With DFT-r2SCAN, we obtain for Rh3Co2 in R-3m, No. 166 an E_f of 0.0 eV atom⁻¹.
With HSE06@PBE, we obtain for RbZnCO3F in P-6m2 a calculated lowest direct band-gap energy E_dir of 2.762 eV.